{"formula": "rutile germanium dioxide", "sg": "#136", "case": "Cl_i migration, path: the lowest for long-range travel along one line, charge +1", "xc": "HSE06 hybrid DFT", "remark": "a rival form or path lies close; not checked against measurements", "lowest principal value of the elastic dipole difference, saddle point minus orientation-averaged ground state (positive = expansive) [eV]": -20.4, "intermediate principal value of the saddle-point elastic dipole tensor relative to the orientation-averaged ground state (positive = expansive) [eV]": 4.0, "max. principal value of the migration dipole tensor, transition state minus orientational average of the ground state (> 0 for expansion) [eV]": 8.7}
{"formula": "cubic Y2O3", "sg": "Ia-3", "case": "Ge migration by the vacancy mechanism, path: the lowest for long-range travel, on Y's site, paired with a vacancy of Y, charge -2", "xc": "DFT (PBEsol)", "remark": "a rival form or path lies close; not checked against measurements", "lowest principal value of the elastic dipole difference, saddle point minus orientation-averaged ground state (positive = expansive) [eV]": -9.5, "intermediate principal value of the saddle-point elastic dipole tensor relative to the orientation-averaged ground state (positive = expansive) [eV]": -1.4, "max. principal value of the migration dipole tensor, transition state minus orientational average of the ground state (> 0 for expansion) [eV]": 5.2}
{"formula": "diamond cubic silicon", "case": "K_i migration, path: the lowest for long-range travel, charge +1", "xc": "DFT (PBEsol)", "remark": "the same calculation in r2SCAN missed its lab check", "lowest principal value of the elastic dipole difference, saddle point minus orientation-averaged ground state (positive = expansive) [eV]": -12.0, "intermediate principal value of the saddle-point elastic dipole tensor relative to the orientation-averaged ground state (positive = expansive) [eV]": 7.2, "max. principal value of the migration dipole tensor, transition state minus orientational average of the ground state (> 0 for expansion) [eV]": 7.2}
{"formula": "zinc-blende gallium antimonide", "case": "O_i migration, path: the lowest for long-range travel, charge 0", "xc": "r2SCAN meta-GGA", "remark": "not checked against measurements", "lowest principal value of the elastic dipole difference, saddle point minus orientation-averaged ground state (positive = expansive) [eV]": -2.2, "intermediate principal value of the saddle-point elastic dipole tensor relative to the orientation-averaged ground state (positive = expansive) [eV]": 0.8, "max. principal value of the migration dipole tensor, transition state minus orientational average of the ground state (> 0 for expansion) [eV]": 1.5}
{"formula": "fcc rhodium", "case": "Au–vacancy pair moving on the Rh sublattice, path: the lowest for long-range travel", "xc": "RPBE", "remark": "the same calculation in PBEsol missed its lab check", "lowest principal value of the elastic dipole difference, saddle point minus orientation-averaged ground state (positive = expansive) [eV]": -1.0, "intermediate principal value of the saddle-point elastic dipole tensor relative to the orientation-averaged ground state (positive = expansive) [eV]": 2.4, "max. principal value of the migration dipole tensor, transition state minus orientational average of the ground state (> 0 for expansion) [eV]": 12.6}
{"formula": "monoclinic zirconia", "sg": "#14", "case": "Au_i migration, path: the lowest for long-range travel within one plane, charge +3", "xc": "DFT (PBEsol)", "remark": "a rival form or path lies close; not checked against measurements", "lowest principal value of the elastic dipole difference, saddle point minus orientation-averaged ground state (positive = expansive) [eV]": 4.1, "intermediate principal value of the saddle-point elastic dipole tensor relative to the orientation-averaged ground state (positive = expansive) [eV]": 16.9, "max. principal value of the migration dipole tensor, transition state minus orientational average of the ground state (> 0 for expansion) [eV]": 37.2}
{"formula": "tetragonal hafnium silicate (HfSiO4)", "sg": "#141", "case": "Ti_i migration, path: the lowest for long-range travel along one line, charge +2", "xc": "HSE06 hybrid DFT", "remark": "the supercell may bias an open shell's anisotropy; not checked against measurements", "lowest principal value of the elastic dipole difference, saddle point minus orientation-averaged ground state (positive = expansive) [eV]": -5.3, "intermediate principal value of the saddle-point elastic dipole tensor relative to the orientation-averaged ground state (positive = expansive) [eV]": 1.2, "max. principal value of the migration dipole tensor, transition state minus orientational average of the ground state (> 0 for expansion) [eV]": 6.3}
{"formula": "4H-silicon carbide", "case": "Se–vacancy pair moving on the Si sublattice, path: the lowest for long-range travel within one plane, charge -2", "xc": "HSE06 hybrid DFT", "remark": "a rival form or path lies close; not checked against measurements", "lowest principal value of the elastic dipole difference, saddle point minus orientation-averaged ground state (positive = expansive) [eV]": -3.4, "intermediate principal value of the saddle-point elastic dipole tensor relative to the orientation-averaged ground state (positive = expansive) [eV]": 0.8, "max. principal value of the migration dipole tensor, transition state minus orientational average of the ground state (> 0 for expansion) [eV]": 15.1}
{"formula": "fluorite-type nickel disilicide", "case": "P–vacancy pair moving on the Si sublattice, path: the lowest for long-range travel", "xc": "r2SCAN meta-GGA", "remark": "not checked against measurements", "lowest principal value of the elastic dipole difference, saddle point minus orientation-averaged ground state (positive = expansive) [eV]": 1.6, "intermediate principal value of the saddle-point elastic dipole tensor relative to the orientation-averaged ground state (positive = expansive) [eV]": 2.5, "max. principal value of the migration dipole tensor, transition state minus orientational average of the ground state (> 0 for expansion) [eV]": 5.0}
{"formula": "C", "sg": "Fd-3m", "case": "Cu migration by the interstitial mechanism, path: the lowest for long-range travel, charge 0", "xc": "r2SCAN meta-GGA", "remark": "a rival form or path lies close; this method missed its lab check", "lowest principal value of the elastic dipole difference, saddle point minus orientation-averaged ground state (positive = expansive) [eV]": -21.6, "intermediate principal value of the saddle-point elastic dipole tensor relative to the orientation-averaged ground state (positive = expansive) [eV]": -12.4, "max. principal value of the migration dipole tensor, transition state minus orientational average of the ground state (> 0 for expansion) [eV]": 25.4}
{"formula": "beta-silicon nitride", "case": "Mn_i migration, path: the lowest for long-range travel along one line, charge 0", "xc": "HSE06 hybrid DFT", "remark": "the supercell may bias an open shell's anisotropy; not checked against measurements", "lowest principal value of the elastic dipole difference, saddle point minus orientation-averaged ground state (positive = expansive) [eV]": -1.9, "intermediate principal value of the saddle-point elastic dipole tensor relative to the orientation-averaged ground state (positive = expansive) [eV]": 0.3, "max. principal value of the migration dipole tensor, transition state minus orientational average of the ground state (> 0 for expansion) [eV]": 5.9}
{"formula": "monoclinic gallium oxide", "case": "Cl_i migration, path: the lowest for long-range travel along one line, charge -1", "xc": "DFT (PBEsol)", "remark": "a rival form or path lies close; not checked against measurements", "lowest principal value of the elastic dipole difference, saddle point minus orientation-averaged ground state (positive = expansive) [eV]": -3.7, "intermediate principal value of the saddle-point elastic dipole tensor relative to the orientation-averaged ground state (positive = expansive) [eV]": -1.4, "max. principal value of the migration dipole tensor, transition state minus orientational average of the ground state (> 0 for expansion) [eV]": 6.1}
{"formula": "fcc gold", "case": "Co–vacancy pair moving on the Au sublattice, path: the lowest for long-range travel", "xc": "RPBE", "remark": "a rival form or path lies close; the same calculation in PBEsol missed its lab check", "lowest principal value of the elastic dipole difference, saddle point minus orientation-averaged ground state (positive = expansive) [eV]": 1.2, "intermediate principal value of the saddle-point elastic dipole tensor relative to the orientation-averaged ground state (positive = expansive) [eV]": 2.0, "max. principal value of the migration dipole tensor, transition state minus orientational average of the ground state (> 0 for expansion) [eV]": 5.3}
{"formula": "alpha-alumina", "sg": "#167", "case": "Hf–vacancy pair moving on the Al sublattice, path: the lowest for long-range travel within one plane, charge -2", "xc": "DFT (PBEsol)", "remark": "not checked against measurements", "lowest principal value of the elastic dipole difference, saddle point minus orientation-averaged ground state (positive = expansive) [eV]": -0.7, "intermediate principal value of the saddle-point elastic dipole tensor relative to the orientation-averaged ground state (positive = expansive) [eV]": 2.4, "max. principal value of the migration dipole tensor, transition state minus orientational average of the ground state (> 0 for expansion) [eV]": 18.7}
{"formula": "hexagonal gallium nitride", "case": "Zn_i migration, path: the lowest for long-range travel within one plane, charge +2", "xc": "DFT (PBEsol)", "remark": "a rival form or path lies close; not checked against measurements", "lowest principal value of the elastic dipole difference, saddle point minus orientation-averaged ground state (positive = expansive) [eV]": -0.1, "intermediate principal value of the saddle-point elastic dipole tensor relative to the orientation-averaged ground state (positive = expansive) [eV]": 4.2, "max. principal value of the migration dipole tensor, transition state minus orientational average of the ground state (> 0 for expansion) [eV]": 9.6}
{"formula": "zinc-blende ZnSe", "sg": "#216", "case": "H_i migration, path: the lowest for long-range travel, charge +1", "xc": "r2SCAN meta-GGA", "remark": "not checked against measurements", "lowest principal value of the elastic dipole difference, saddle point minus orientation-averaged ground state (positive = expansive) [eV]": -5.9, "intermediate principal value of the saddle-point elastic dipole tensor relative to the orientation-averaged ground state (positive = expansive) [eV]": -0.9, "max. principal value of the migration dipole tensor, transition state minus orientational average of the ground state (> 0 for expansion) [eV]": -0.9}
{"formula": "fluorite-type cobalt disilicide", "case": "Mo–vacancy pair moving on the Co sublattice, path: the lowest for long-range travel", "xc": "DFT (PBEsol)", "remark": "not checked against measurements", "lowest principal value of the elastic dipole difference, saddle point minus orientation-averaged ground state (positive = expansive) [eV]": -1.5, "intermediate principal value of the saddle-point elastic dipole tensor relative to the orientation-averaged ground state (positive = expansive) [eV]": 7.1, "max. principal value of the migration dipole tensor, transition state minus orientational average of the ground state (> 0 for expansion) [eV]": 12.6}
{"formula": "cubic boron nitride (BN)", "sg": "#216", "case": "F_i migration, path: the lowest for long-range travel, charge +1", "xc": "HSE06 hybrid DFT", "remark": "depends on the cell's size; not checked against measurements", "lowest principal value of the elastic dipole difference, saddle point minus orientation-averaged ground state (positive = expansive) [eV]": -14.7, "intermediate principal value of the saddle-point elastic dipole tensor relative to the orientation-averaged ground state (positive = expansive) [eV]": 12.8, "max. principal value of the migration dipole tensor, transition state minus orientational average of the ground state (> 0 for expansion) [eV]": 21.3}
{"formula": "zinc-blende Si0.5Ge0.5", "case": "Ag_i migration, an ordered alloy, path: the lowest for long-range travel, charge +1", "xc": "r2SCAN meta-GGA", "remark": "not checked against measurements", "lowest principal value of the elastic dipole difference, saddle point minus orientation-averaged ground state (positive = expansive) [eV]": -1.4, "intermediate principal value of the saddle-point elastic dipole tensor relative to the orientation-averaged ground state (positive = expansive) [eV]": 3.4, "max. principal value of the migration dipole tensor, transition state minus orientational average of the ground state (> 0 for expansion) [eV]": 3.4}
{"formula": "alpha-quartz silica", "case": "Cu_i migration, path: the lowest for long-range travel along one line, charge +1", "xc": "HSE06 hybrid DFT", "remark": "not a true saddle in this method; not checked against measurements", "lowest principal value of the elastic dipole difference, saddle point minus orientation-averaged ground state (positive = expansive) [eV]": -1.4, "intermediate principal value of the saddle-point elastic dipole tensor relative to the orientation-averaged ground state (positive = expansive) [eV]": 0.1, "max. principal value of the migration dipole tensor, transition state minus orientational average of the ground state (> 0 for expansion) [eV]": 1.7}
{"formula": "monoclinic hafnium oxide", "case": "C_i migration, path: the lowest for long-range travel within one plane, charge -2", "xc": "HSE06 hybrid DFT", "remark": "a rival form or path lies close; not checked against measurements", "lowest principal value of the elastic dipole difference, saddle point minus orientation-averaged ground state (positive = expansive) [eV]": -7.1, "intermediate principal value of the saddle-point elastic dipole tensor relative to the orientation-averaged ground state (positive = expansive) [eV]": -4.7, "max. principal value of the migration dipole tensor, transition state minus orientational average of the ground state (> 0 for expansion) [eV]": 11.1}
{"formula": "MnP-type NiSi", "sg": "Pnma", "case": "Ga migration by the vacancy mechanism, path: the lowest for long-range travel along one line, on Ni's site, paired with a vacancy of Ni", "xc": "r2SCAN meta-GGA", "remark": "a rival form or path lies close; not checked against measurements", "lowest principal value of the elastic dipole difference, saddle point minus orientation-averaged ground state (positive = expansive) [eV]": 1.6, "intermediate principal value of the saddle-point elastic dipole tensor relative to the orientation-averaged ground state (positive = expansive) [eV]": 8.3, "max. principal value of the migration dipole tensor, transition state minus orientational average of the ground state (> 0 for expansion) [eV]": 13.6}
{"formula": "wurtzite aluminum nitride", "sg": "#186", "case": "Zr_i migration, path: the lowest for long-range travel within one plane, charge +2", "xc": "HSE06 hybrid DFT", "remark": "not checked against measurements", "lowest principal value of the elastic dipole difference, saddle point minus orientation-averaged ground state (positive = expansive) [eV]": -8.3, "intermediate principal value of the saddle-point elastic dipole tensor relative to the orientation-averaged ground state (positive = expansive) [eV]": -4.1, "max. principal value of the migration dipole tensor, transition state minus orientational average of the ground state (> 0 for expansion) [eV]": 1.9}
{"formula": "zincite (zinc oxide)", "case": "Hf_i migration, path: the lowest for long-range travel within one plane, charge +4", "xc": "r2SCAN meta-GGA", "remark": "not checked against measurements", "lowest principal value of the elastic dipole difference, saddle point minus orientation-averaged ground state (positive = expansive) [eV]": -5.9, "intermediate principal value of the saddle-point elastic dipole tensor relative to the orientation-averaged ground state (positive = expansive) [eV]": -1.3, "max. principal value of the migration dipole tensor, transition state minus orientational average of the ground state (> 0 for expansion) [eV]": 5.7}
{"formula": "zinc-blende gallium arsenide", "case": "Si–vacancy pair moving on the Ga sublattice, path: the lowest for long-range travel, charge -2", "xc": "HSE06 hybrid DFT", "remark": "the same calculation in r2SCAN missed its lab check", "lowest principal value of the elastic dipole difference, saddle point minus orientation-averaged ground state (positive = expansive) [eV]": -4.1, "intermediate principal value of the saddle-point elastic dipole tensor relative to the orientation-averaged ground state (positive = expansive) [eV]": -3.1, "max. principal value of the migration dipole tensor, transition state minus orientational average of the ground state (> 0 for expansion) [eV]": 5.0}
{"formula": "body-centered cubic molybdenum", "case": "B_i migration, path: the lowest for long-range travel", "xc": "r2SCAN meta-GGA", "remark": "the same calculation in PBEsol missed its lab check", "lowest principal value of the elastic dipole difference, saddle point minus orientation-averaged ground state (positive = expansive) [eV]": -10.6, "intermediate principal value of the saddle-point elastic dipole tensor relative to the orientation-averaged ground state (positive = expansive) [eV]": 6.8, "max. principal value of the migration dipole tensor, transition state minus orientational average of the ground state (> 0 for expansion) [eV]": 6.8}
{"formula": "fcc iridium", "case": "N_i migration, path: the lowest for long-range travel", "xc": "DFT (PBEsol)", "remark": "this method missed its lab check", "lowest principal value of the elastic dipole difference, saddle point minus orientation-averaged ground state (positive = expansive) [eV]": -8.4, "intermediate principal value of the saddle-point elastic dipole tensor relative to the orientation-averaged ground state (positive = expansive) [eV]": 6.0, "max. principal value of the migration dipole tensor, transition state minus orientational average of the ground state (> 0 for expansion) [eV]": 6.0}
{"formula": "α-titanium", "case": "Sn–vacancy pair moving on the Ti sublattice, path: the lowest for long-range travel within one plane", "xc": "DFT (PBEsol)", "remark": "a rival form or path lies close; this method missed its lab check", "lowest principal value of the elastic dipole difference, saddle point minus orientation-averaged ground state (positive = expansive) [eV]": -6.1, "intermediate principal value of the saddle-point elastic dipole tensor relative to the orientation-averaged ground state (positive = expansive) [eV]": -1.6, "max. principal value of the migration dipole tensor, transition state minus orientational average of the ground state (> 0 for expansion) [eV]": 3.3}
{"formula": "HfZrO4", "sg": "Pc", "case": "Na migration by the interstitial mechanism, an ordered alloy, path: the lowest for long-range travel along one line, charge +1", "xc": "HSE06 hybrid DFT", "remark": "a rival form or path lies close; not checked against measurements", "lowest principal value of the elastic dipole difference, saddle point minus orientation-averaged ground state (positive = expansive) [eV]": -7.0, "intermediate principal value of the saddle-point elastic dipole tensor relative to the orientation-averaged ground state (positive = expansive) [eV]": 3.7, "max. principal value of the migration dipole tensor, transition state minus orientational average of the ground state (> 0 for expansion) [eV]": 21.0}
{"formula": "cubic magnesium oxide (MgO)", "sg": "#225", "case": "Zn_i migration, path: the lowest for long-range travel, charge +2", "xc": "HSE06 hybrid DFT", "remark": "not checked against measurements", "lowest principal value of the elastic dipole difference, saddle point minus orientation-averaged ground state (positive = expansive) [eV]": -15.6, "intermediate principal value of the saddle-point elastic dipole tensor relative to the orientation-averaged ground state (positive = expansive) [eV]": 6.4, "max. principal value of the migration dipole tensor, transition state minus orientational average of the ground state (> 0 for expansion) [eV]": 11.2}
{"formula": "CuAu-I ordered In0.5Ga0.5As", "sg": "#115", "case": "Na_i migration, an ordered alloy, path: the lowest for long-range travel within one plane, charge +1", "xc": "DFT (PBEsol)", "remark": "a rival form or path lies close; not checked against measurements", "lowest principal value of the elastic dipole difference, saddle point minus orientation-averaged ground state (positive = expansive) [eV]": -3.0, "intermediate principal value of the saddle-point elastic dipole tensor relative to the orientation-averaged ground state (positive = expansive) [eV]": 3.0, "max. principal value of the migration dipole tensor, transition state minus orientational average of the ground state (> 0 for expansion) [eV]": 3.7}
{"formula": "fcc nickel", "case": "Pt–vacancy pair moving on the Ni sublattice, path: the lowest for long-range travel", "xc": "RPBE", "remark": "a rival form or path lies close; this method missed its lab check", "lowest principal value of the elastic dipole difference, saddle point minus orientation-averaged ground state (positive = expansive) [eV]": -3.2, "intermediate principal value of the saddle-point elastic dipole tensor relative to the orientation-averaged ground state (positive = expansive) [eV]": 0.0, "max. principal value of the migration dipole tensor, transition state minus orientational average of the ground state (> 0 for expansion) [eV]": 7.7}